Al(C2H5)(ads) → Al(ads) + C2H5(ads) on RuAl(110) with mixed Al/Ru termination
functional: rev-vdW-DF2
remark: this method puts whole depositions too far uphill
energy change of the surface reaction, each species adsorbed on its own: 0.12 eV

the reaction HfCp(NH)Cl* → HfCpCl* + NH* on Hf/N-terminated HfN(100)
functional: optB88-vdW//rev-vdW-DF2
remark: this method puts whole depositions too far uphill
energy change of the surface reaction, each species adsorbed on its own: 1.50 eV

the reaction cyclo[C(CHCH2)CH(O)CHCHCH]* → cyclo[C(CHCH)CH(O)CHCHCH]* + H* on Rh(100)
functional: rev-vdW-DF2
remark: not checked against measurements
energy change of the surface reaction, each species adsorbed on its own: 0.00 eV

adsorbed CH2CCHCCH → adsorbed CH2CCHCC + adsorbed H on η2-CuAl(001) with Al/Cu termination, lattice axes labelled so that b < c < a
functional: r²SCAN+rVV10//rev-vdW-DF2
remark: not checked against measurements
energy change of the surface reaction, each species adsorbed on its own: 0.15 eV

amorphous Si3N4 surface with 4.3 F/nm² and 4.3 NH/nm², etch step H(g) → H (on the site's neighbour N), with the surface's Si-N parted (the first reaction of H• near the Si-N back bond of (*N)2SiF2; once the site has reacted with 1 HF), near the site: one N that starts bonded to Si at 1.72, Si at 1.74 and Si at 1.77 Å, 1.16 nm² cell
functional: RPBE//r²SCAN+rVV10
remark: not checked against measurements; its edge-sharing tetrahedra may be unusually reactive; one patch of a glass that a learned potential made; one site of one small amorphous model; the surface is metastable, as it has a lower form
reaction energy from separated reactants to product: -0.25 eV

Ta(110) with its terrace covered by 7.3 F per nm², etch step *TaO + *F → TaOF(g) (the Ta is an adatom, and takes F from the terrace), 1.23 nm² cell
functional: RPBE//r²SCAN+rVV10
remark: not checked against measurements
overall reaction energy to the desorbed products: 3.72 eV
reaction energy to the adsorbed products, before desorption: -0.13 eV
energy to desorb the gaseous product: 3.85 eV
reaction energy to the adsorbed product in its most stable configuration found: -0.50 eV
E_des of the product from its lowest-energy adsorbed state found: 4.22 eV

a-Si2N2O slab carrying 1.7 NH2, 3.4 OH and 3.4 NH per nm² of surface, etch step (*NH)2(*O)Si(OH) + H2O(g) + H2O(g) → (*NH)2Si(OH)2 + *OH + H2O(g) (H2O breaking the Si-O back bond, with a second H2O as the proton's relay), at the Si that starts bonded to O at 1.62, O at 1.66, N at 1.70 and N at 1.73 Å, whose 1.66 Å bond breaks, 1.18 nm² cell
functional: RPBE//r²SCAN+rVV10
remark: not checked against measurements; its edge-sharing tetrahedra may be unusually reactive; one patch of a glass that a learned potential made; one site of one small amorphous model; the surface is metastable, as it has a lower form
reaction energy ΔEr (free reactants → free products): -0.11 eV
final-state energy relative to the separated reactants (products still adsorbed): -0.22 eV
E_des of the gaseous product: 0.11 eV

elementary step CH3CHCH2* + * → CH3CHCH* + H* on Ni2Al3(10-11) with Al termination
functional: RPBE//rev-vdW-DF2
remark: not checked against measurements
energy change of the surface reaction, each species adsorbed on its own: 0.58 eV

the reaction CH3CH(CH3)NCHCH3* → CH3CH(CH3)NCCH3* + H* on Co/Si-terminated CoSi2(110)
functional: RPBE//rev-vdW-DF2
remark: not checked against measurements
energy change of the surface reaction, each species adsorbed on its own: 0.04 eV

reaction Al(CH3CH(CH2)CH3)(iPr-amd)* → Al(CH3CH(CH2)CH3)* + iPr-amd* on Al/Cu-terminated θ-CuAl2(101), iPr-amd: N,N'-diisopropylacetamidinate
functional: r²SCAN+rVV10//rev-vdW-DF2
remark: this method puts whole depositions too far uphill
energy change of the surface reaction, each species adsorbed on its own: 0.43 eV

the reaction CHOH* → HCO* + H* on Al-terminated NiAl(100)
functional: r²SCAN+rVV10//rev-vdW-DF2
remark: not checked against measurements
energy change of the surface reaction, each species adsorbed on its own: -1.54 eV

a-SiO2 with 4.1 F atoms/nm², etch step (*O)2SiF2 + CF2(g) → (*O)SiF2-CF2-*O (CF2 inserting into the Si-O back bond; once the site has reacted with 1 HF), at a site with one Si that starts bonded to F at 1.56, F at 1.57, O at 1.60 and O at 1.60 Å, whose 1.60 Å bond breaks, 1.45 nm² cell
functional: r²SCAN+rVV10
remark: not checked against measurements; an adsorbed atom ends beneath the surface; one patch of a glass that a learned potential made; one site of one small amorphous model; the surface is metastable, as it has a lower form
product energy relative to the separated reactants at the best site found: -1.12 eV

reaction Hf(N(CH3)2)(Cp)* → Hf(N(CH3)2)* + (Cp)* on Si-terminated HfSi(210) (axes b < c < a)
functional: r²SCAN+rVV10//rev-vdW-DF2
remark: this method puts whole depositions too far uphill
energy change of the surface reaction, each species adsorbed on its own: 1.69 eV

rutile SnO2(110), hydroxylated with 4.7 terminal OH/nm² and 4.7 bridging OH/nm², reaction O-Sn(NMe2)3* → O-Sn(NMe2)(NMeCH2)* + HNMe2 (hydrogen transfer between ligands; following O-H* + Sn(NMe2)4 → O-Sn(NMe2)3* + HNMe2; the grafted Sn is bonded to one O and one OH of the surface), 1.29 nm² cell
functional: HSE06-D3(BJ)//r²SCAN+rVV10
remark: not checked against measurements; a structure isn't fully relaxed; sensitive to the slab's thickness; the starting surface has a lower form
reaction energy to separated products at the most favorable site found: 1.97 eV

reaction between adsorbed cyclo[C(C(CH2)(CH3))CHCHC(CH3)(O)CHCH] and adsorbed O that yields adsorbed cyclo[C(C(CH)(CH3))CHCHC(CH3)(O)CHCH] and OH on Ru(10-11)
functional: rev-vdW-DF2
remark: not checked against measurements
energy change of the surface reaction, each species adsorbed on its own: 0.36 eV

step ZrBr4* + AlCl2* → AlBrCl2* + ZrBr3* on ZrAl3(110) (D0_23 structure, Al-terminated)
functional: RPBE//rev-vdW-DF2
remark: this method puts whole depositions too far uphill
energy change of the surface reaction, each species adsorbed on its own: 0.34 eV

dissociation of adsorbed Ir(CH3C(O)CHC(CH2)O) into Ir* and CH3C(O)CHC(CH2)O* on Ir(100)
functional: r²SCAN+rVV10//rev-vdW-DF2
remark: this method puts whole depositions too far uphill
energy change of the surface reaction, each species adsorbed on its own: 0.00 eV

reaction Cu(P(CH3)3)(Cp)* + H* → Cu(P(CH3)3)* + CpH* on Cu(111)
functional: rev-vdW-DF2
remark: this method puts whole depositions too far uphill
energy change of the surface reaction, each species adsorbed on its own: 0.13 eV

clean a-HfO2, etch step F2(g) → 2 F (together on 1 Hf), with the surface's Hf-O and O-O formed, and O-Hf parted (F2 breaking its F-F bond), 1.19 nm² cell
functional: r²SCAN+rVV10
remark: not checked against measurements; one patch of a glass that a learned potential made; other bonds change too
reaction energy from the separated reactants to the product: -3.97 eV

(100)-oriented Si0.5Ge0.5 with a 2×1 surface whose dimer atoms each carry one Cl, etch step (*Si)SiCl3 + *Ge-Cl → *Si-*Ge + SiCl4(g), where the two that stay were already bonded before the step (SiCl4 leaving, with a neighbour's Cl; once the site has reacted with 2 HCl), at the Si that starts bonded to Cl at 2.04, Cl at 2.04, Cl at 2.04 and Si at 2.38 Å, whose 2.38 Å bond breaks, 1.22 nm² cell
functional: HSE06-D3(BJ)//r²SCAN+rVV10
remark: not checked against measurements; includes the strain of a crowded layer; may include the relief of strain in an etched pit; one random arrangement of the alloy
reaction energy to the adsorbed products, before desorption: 0.64 eV

fluorinated bixbyite In2O3(111), with 3.4 F per nm², ligand transfer F* + HCOOH → HCOO* + HF, which hands HCOO to a top In atom (originally bonded to 3 O and 3 F), 1.78 nm² cell
functional: ωB97M-V//r²SCAN+rVV10
remark: not checked against measurements; the ligand ends on another atom
reaction energy ΔE = E(separated products) − E(separated reactants): -0.60 eV

fluorinated wurtzite ZnO(10-10), with 11.9 F per nm², ligand transfer F* + CF3COOH → CF3COO* + HF, which hands CF3COO to a top Zn atom (originally bonded to 4 F and 1 O), 1.34 nm² cell
functional: ωB97M-V//r²SCAN+rVV10
remark: not checked against measurements; the product has a lower form; the surface is metastable, as it has a lower form
reaction energy ΔE = E(separated products) − E(separated reactants): -0.06 eV
energy to desorb the gaseous product: 0.50 eV

otherwise clean 2×2-reconstructed GaAs(111)A, reaction C(CH3)3* → H* + CH2C(CH3)2(g) (β-hydride elimination; the group's β H atom goes to a surface As atom that is bonded to its site) at two bonded surface atoms (Ga-C(CH3)3 and bare As), 1.66 nm² cell
functional: r²SCAN+rVV10
remark: not checked against measurements
reaction energy ΔEr to the isolated products: 1.84 eV
reaction energy to the adsorbed products, before desorption: 1.46 eV
desorption energy of the volatile product: 0.38 eV

reaction H2* + I* → HI* + H* on Sc/Si-terminated ScSi(010) (axes c < a < b)
functional: RPBE//rev-vdW-DF2
remark: not checked against measurements
energy change of the surface reaction, each species adsorbed on its own: 1.92 eV